Simulation summary

cubic BN (F-43m) doped with Ge on 3.12% of the N sites (2.7×10²¹ cm⁻³), neutral dopants in a periodic supercell, lattice constants fixed at the undoped r2SCAN values, 3m site symmetry, without SOC; HSE06 on r²SCAN geometries (remark: not checked against measurements; another form is close in energy, and other methods may prefer it); dopant-induced shift of the lowest split conduction-band-edge level in the minority spin channel: -0.063 eV; spectral weight (SW) of the lowest-energy minority-spin level arising from CBM splitting: 30 %; shift of the second-lowest minority-spin CBM-derived level upon doping: 0.081 eV; 2nd-lowest E_c sublevel spectral weight (minority spin): 65 %